DFT results

Compound, Space group, Theory, Specific heat at constant volume at 298 K [J g⁻¹ K⁻¹]
AsBa2BiZn, "P21/m, monoclinic", r2SCAN+rVV10, 0.195
AlGaSrTe4, "P4/nbm, tetragonal", r2SCAN+rVV10, 0.240
Ba2Se3, "C2/m, monoclinic", r2SCAN+rVV10, 0.238
Ba2Lu2O5, "Ima2, orthorhombic", r²SCAN, 0.274
Zn2NF, Pna21, r²SCAN, 0.496
BaIn2O14P4, "C2/c, monoclinic", r²SCAN, 0.480
Al4CdO7, "C2/c, monoclinic", r²SCAN, 0.600
MnO4S, "Pmn21, orthorhombic", r2SCAN+U, 0.655
Ga2MgN4Si, "I-42m, tetragonal", r²SCAN, 0.523
LaInTe2, Amm2, r2SCAN+rVV10, 0.192
titanite-type CaO5Si2, -, r²SCAN, 0.717
cubic F2Hg, -, r²SCAN, 0.289
2H-SiC, P63mc, r²SCAN, 0.661
FeTh2Se5, C2/c, r²SCAN, 0.211
Cu4HfTe4, "I-42m, tetragonal", r2SCAN+rVV10, 0.230
zinc-blende BeSe, F-43m, r²SCAN, 0.449